First-principles data

At the r2SCAN meta-GGA level, Sr2RhN2 (I4/mmm, tetragonal) shows a magnetisation μ_0M of 0.13 T and a spin polarization ratio at the Fermi level of 91 %. According to r2SCAN+U+rVV10, Cs3Fe2Cl8 (C2/m, monoclinic) has a magnetisation μ_0M of 0.25 T and a spin polarization ratio at the Fermi level of -100 %. According to r2SCAN+rVV10, RbVTe2 (C2/c, monoclinic) has a magnetisation μ_0M of 0.16 T and a spin polarization ratio at the Fermi level of 100 %. According to r2SCAN meta-GGA, BaSrAmHfO6 (P-1) has a magnetisation μ_0M of 0.38 T. At the r2SCAN meta-GGA level, TiTa2Se4 (C2/m) shows a magnetisation μ_0M of 0.11 T and a spin polarization ratio at the Fermi level of 36 %. At the r2SCAN meta-GGA level, Gd2Re3B6 (C2/c, monoclinic) shows a magnetisation μ_0M of 1.22 T and a spin polarization ratio at the Fermi level of 1 %. At the r2SCAN meta-GGA level, NiIrGa (P3m1, trigonal) shows a magnetisation μ_0M of 0.15 T and a spin polarization ratio at the Fermi level of -55 %. At the r2SCAN meta-GGA level, CoPtAl2 (P4/mmm, tetragonal) shows a magnetisation μ_0M of 0.20 T and a spin polarization ratio at the Fermi level of 22 %. According to r2SCAN meta-GGA, Ag2HgCdF8 (F222, orthorhombic) has a magnetisation μ_0M of 0.14 T. At the r2SCAN+rVV10 level, Rb3TlNp3S8 (R-3m) shows a magnetisation μ_0M of 0.24 T. According to r2SCAN+U, Mn2OF3 (Cmcm) has a magnetisation μ_0M of 1.46 T. At the r2SCAN+U level, CeP5O14 (P1) shows a magnetisation μ_0M of 0.042 T. At the r2SCAN+rVV10 level, Rb4VSe4 (P42/nmc) shows a magnetisation μ_0M of 0.036 T. At the r2SCAN meta-GGA level, RhPd3Pt4 (I4/mmm, tetragonal) shows a magnetisation μ_0M of 0.29 T and a spin polarization ratio at the Fermi level of -18 %. At the r2SCAN meta-GGA level, LaNi5As2 (Immm, orthorhombic) shows a magnetisation μ_0M of 0.16 T and a spin polarization ratio at the Fermi level of -27 %. Experimentally, Co3Pt (P63/mmc) has a saturation magnetisation of 1.4 T (hexagonal). At the r2SCAN meta-GGA level, D019 Co3Pt shows a magnetisation μ_0M of 1.47 T and a spin polarization ratio at the Fermi level of -43 %. According to r2SCAN meta-GGA, Fe4Rh3Pd2 (C2/m, monoclinic) has a magnetisation μ_0M of 1.54 T and a spin polarization ratio at the Fermi level of -63 %. According to r2SCAN+U, MnNpF6 (Fm-3m, cubic) has a magnetisation μ_0M of 0.60 T. According to r2SCAN+U+rVV10, RbTi2Cl6 (C2/m, monoclinic) has a magnetisation μ_0M of 0.14 T. At the r2SCAN meta-GGA level, Ba2AgIrO6 (Fm-3m, cubic) shows a magnetisation μ_0M of 0.29 T and a spin polarization ratio at the Fermi level of 53 %. At the r2SCAN meta-GGA level, Co25Al4 (I-43m, cubic) shows a magnetisation μ_0M of 1.55 T and a spin polarization ratio at the Fermi level of -65 %. At the r2SCAN meta-GGA level, La3Zn4Al2 (C2/m) shows a magnetisation μ_0M of 0.074 T and a spin polarization ratio at the Fermi level of 45 %. According to r2SCAN+rVV10, NaCaNpCl6 (P-31c, trigonal) has a magnetisation μ_0M of 0.18 T. According to r2SCAN+U, CsCaUBr6 (P-31c, trigonal) has a magnetisation μ_0M of 0.088 T.